DFT results

## TlPb2CeBr8 (space group P2/m, no. 10)
r2SCAN+U results
me*: 23.00 m0

## Sc6In5Al (space group Cmmm, no. 65)
r²SCAN results
n(Sc 3d) per atom summed over filled states: 1.9
occupied Sc 3d band centre relative to EF: -1.45 eV
n(In 5s) per atom summed over filled states: 1.1
occupied In 5s band centre relative to EF: -5.97 eV
n(In 5p) per atom summed over filled states: 2.5
occupied In 5p band centre relative to EF: -2.56 eV

## CsNiPdF6 (space group C2, no. 5)
r2SCAN+U shifted to the HSE06 gap results
energy at which direct absorption first reaches 1 per micrometre: 2.86 eV
computed absorption edge offset above Eg: 0.04 eV
energy at which direct absorption first reaches 10 per micrometre: 4.49 eV
direct-transition absorption coefficient α(589 nm): 0.00 per μm
theoretical maximum power conversion efficiency of a 0.5 μm thick solar cell from direct absorption: 2.4 %

## Tl6Br5F (space group C2/m, no. 12)
r2SCAN+rVV10 results
density of states effective mass for electrons: 0.31 m0
effective DOS Nc (T = 300 K): 4.3e+18 cm⁻³
energy separation to the next conduction band: 0.76 eV
effective hole mass: 0.47 m0
effective hole mass for density of states calculations: 0.66 m0
effective density of states in the valence band at 300 K: 1.4e+19 cm⁻³

## ScRhAu4 (space group C2/m, no. 12)
r²SCAN results
mean atoms-in-molecules (AIM) basin volume for Sc: 10.0 Å^3
mean atoms-in-molecules (AIM) basin volume for Rh: 16.8 Å^3
mean atoms-in-molecules (AIM) basin volume for Au: 18.8 Å^3

## barium metal (Ba) (space group Fm-3m, no. 225)
r²SCAN results
mean atoms-in-molecules (AIM) charge on Ba: 0.00 e

## Mg4Rh2GaSi (space group P-6m2, no. 187)
r²SCAN results
mean atoms-in-molecules (AIM) charge on Mg: 1.52 e
mean atoms-in-molecules (AIM) charge on Rh: -2.72 e
mean atoms-in-molecules (AIM) charge on Ga: -0.25 e
mean atoms-in-molecules (AIM) charge on Si: -0.38 e

## PdAgZn5 (space group Imma, no. 74)
r²SCAN results
interband imaginary permittivity ε″ at 0.5 eV: 95
interband imaginary permittivity ε″ at 0.75 eV: 49
interband imaginary permittivity ε″ at 1 eV: 36
interband imaginary permittivity ε″ at 1.25 eV: 29
interband imaginary permittivity ε″ at 1.5 eV: 19
interband imaginary permittivity ε″ at 2 eV: 14

## NaCaVO4 (space group Cmcm, no. 63)
r2SCAN shifted to the HSE06 gap results
n(0): 1.84
optical permittivity ε_opt: 3.40
index of refraction at 589 nm: 1.88
birefringence Δn at long wavelengths: 0.042
birefringence (λ = 589 nm): 0.044
Abbe value: 30

## YNi3Co4O12 (space group Im-3, no. 204)
r2SCAN+U results
density of states effective mass for electrons: 5.2 m0
effective DOS Nc (T = 300 K): 2.9e+20 cm⁻³
gap to the next-higher conduction band in the same spin channel: 0.01 eV
absolute energy difference between the majority- and minority-spin conduction band edges: 0.02 eV
effective hole mass: 3.8 m0
effective hole mass for density of states calculations: 7.1 m0

## FrGeCl3 (space group R3m, no. 160)
r2SCAN+rVV10 results
E_form: -1.58 eV per atom

## AgZnCo2F8 (space group Cmmm, no. 65)
r2SCAN+U shifted to the HSE06 gap results
real part of the refractive index for E ∥ a at 589 nm: 1.35
index of refraction along b at a wavelength of 589 nm: 2.35
nc(589 nm): 1.29

## Sc11Ir4In9 (space group Cmmm, no. 65)
r²SCAN results
n(In 5p) per atom summed over filled states: 2.5
occupied In 5p band centre relative to EF: -2.61 eV

## PrNi (space group Cmcm, no. 63)
r²SCAN results
real part ε1 of the complex permittivity for 633 nm light: -1.5
imaginary part of the relative permittivity at 633 nm: 24

## Y3Sc4Pd4 (space group Immm, no. 71)
r²SCAN results
E_form: -0.63 eV per atom

## Ag8ZnAl2 (space group C2/m, no. 12)
r²SCAN results
interband imaginary permittivity ε″ at 0.5 eV: 93
interband imaginary permittivity ε″ at 0.75 eV: 49
interband imaginary permittivity ε″ at 1 eV: 35
interband imaginary permittivity ε″ at 1.25 eV: 17
interband imaginary permittivity ε″ at 1.5 eV: 9.3
interband imaginary permittivity ε″ at 2 eV: 8.1